Crystal	Space group	Case	Functional	Remark	Result
delafossite CuRhO2	-	Rh_{Cu}, at the chemical potential limit most favorable to the defect	r²SCAN with HSE06 band edges	further charges may be stable	ΔEf(q = +1) with the Fermi energy at the VBM 0.39 eV; ΔEf(q = 0) with the Fermi energy at the VBM 1.15 eV; ΔEf(q = -1) with the Fermi energy at the VBM 2.66 eV
(10-11)-oriented Zr2V3Ru surface	P63/mmc	top layer ZrV, then Ru	r2SCAN	-	E_vac − EF 3.8 eV
Pd0.25Al0.75F3	R-3c	random-alloy phase	HSE06	-	calculated energy gap 2.4 eV
ordered ZnTe0.75Se0.25	P-43m	H_{i}	HSE06	-	ε(+1/-1) − Ev 1.30 eV; Ec − ε(+1/-1) 0.79 eV